{"compound": "orthorhombic InCu3La3", "space_group": "Cmcm, no. 63", "system": "(010) face", "method": "r2SCAN", "remark": "on the Cu side of (010), C next to La, H to Cu and La", "r2SCAN E_act for surface dissociation of CH4 (gas-phase initial state) [eV]": 0.544, "energy barrier for CH4 dissociation from the molecularly adsorbed state (r²SCAN) [eV]": 0.75, "energy of the CH4 dissociation transition state with the r2SCAN functional [eV]": 0.54, "DFT-r2SCAN energy of side-by-side CH4 dissociation products [eV]": -0.58}
{"compound": "tetragonal Pd2Ta5", "space_group": "I4/mmm, no. 139", "system": "(001) face", "method": "r2SCAN", "remark": "on the Ta side of (001), next to Ta", "r2SCAN E_act for surface dissociation of CH4 (gas-phase initial state) [eV]": 0.767, "energy barrier for CH4 dissociation from the molecularly adsorbed state (r²SCAN) [eV]": 0.85, "energy of the CH4 dissociation transition state with the r2SCAN functional [eV]": 0.77, "DFT-r2SCAN energy of side-by-side CH4 dissociation products [eV]": -0.50}
{"compound": "rhombohedral AlZn2Ag", "space_group": "R-3m, no. 166", "system": "(10-14) face", "method": "r2SCAN", "remark": "on (10−14), C next to Al, H to Al and Zn", "r2SCAN E_act for surface dissociation of CH4 (gas-phase initial state) [eV]": 2.004, "DFT-r2SCAN energy of side-by-side CH4 dissociation products [eV]": 0.91, "energy of the CH4 dissociation transition state with the r2SCAN functional [eV]": 2.00}
{"compound": "tetragonal TiZr2Mg2", "space_group": "I4/mmm, no. 139", "system": "(001) face", "method": "r2SCAN", "remark": "on (001), next to Mg", "r2SCAN E_act for surface dissociation of CH4 (gas-phase initial state) [eV]": 1.71, "energy of the CH4 dissociation transition state with the r2SCAN functional [eV]": 1.71}
{"compound": "Ca9Ge5", "space_group": "P63/m", "system": "(11-20) surface", "method": "r2SCAN", "remark": "on (11−20), C next to Ca, H to Ca and Ge", "r2SCAN E_act for surface dissociation of CH4 (gas-phase initial state) [eV]": 0.66, "energy barrier for CH4 dissociation from the molecularly adsorbed state (r²SCAN) [eV]": 0.82, "energy of the CH4 dissociation transition state with the r2SCAN functional [eV]": 0.66}
{"compound": "orthorhombic CuGeAsTe", "space_group": "I212121, no. 24", "system": "(110) face", "method": "r2SCAN", "remark": "on the CuGeAs2 side of (110), C next to As, H to As and Cu", "r2SCAN E_act for surface dissociation of CH4 (gas-phase initial state) [eV]": 1.792, "energy barrier for CH4 dissociation from the molecularly adsorbed state (r²SCAN) [eV]": 1.87, "energy of the CH4 dissociation transition state with the r2SCAN functional [eV]": 1.79, "DFT-r2SCAN energy of side-by-side CH4 dissociation products [eV]": 0.37}
{"compound": "orthorhombic Ga3Fe2Mn", "space_group": "Cmmm, no. 65", "system": "(131) face", "method": "r2SCAN", "remark": "on (131), C next to Mn, H to Fe and Mn", "r2SCAN E_act for surface dissociation of CH4 (gas-phase initial state) [eV]": 1.26, "energy of the CH4 dissociation transition state with the r2SCAN functional [eV]": 1.26}
{"compound": "monoclinic MnLu4S7", "space_group": "Cm, no. 8", "system": "(101) face", "method": "r2SCAN", "remark": "on the second side of (101), C next to Lu, H to S", "r2SCAN E_act for surface dissociation of CH4 (gas-phase initial state) [eV]": 1.822, "DFT-r2SCAN energy of side-by-side CH4 dissociation products [eV]": 1.70, "energy of the CH4 dissociation transition state with the r2SCAN functional [eV]": 1.82}
{"compound": "monoclinic GaCsTe2", "space_group": "C2/c, no. 15", "system": "(100) face", "method": "r2SCAN", "remark": "on (100), C next to Ga, H to Te", "r2SCAN E_act for surface dissociation of CH4 (gas-phase initial state) [eV]": 2.688, "energy barrier for CH4 dissociation from the molecularly adsorbed state (r²SCAN) [eV]": 2.79, "energy of the CH4 dissociation transition state with the r2SCAN functional [eV]": 2.69, "DFT-r2SCAN energy of side-by-side CH4 dissociation products [eV]": 1.84}
{"compound": "hexagonal In3Au2Tb3", "space_group": "P-62m, no. 189", "system": "(10-10) face", "method": "r2SCAN", "remark": "on (10−10), C next to Tb, H to In and Tb", "r2SCAN E_act for surface dissociation of CH4 (gas-phase initial state) [eV]": 0.675, "energy barrier for CH4 dissociation from the molecularly adsorbed state (r²SCAN) [eV]": 0.78, "energy of the CH4 dissociation transition state with the r2SCAN functional [eV]": 0.67, "DFT-r2SCAN energy of side-by-side CH4 dissociation products [eV]": -0.43}
{"compound": "tetragonal Zn2La3", "space_group": "I4/mmm, no. 139", "system": "(001) face", "method": "r2SCAN", "remark": "on (001), next to La", "r2SCAN E_act for surface dissociation of CH4 (gas-phase initial state) [eV]": 0.85, "energy of the CH4 dissociation transition state with the r2SCAN functional [eV]": 0.85}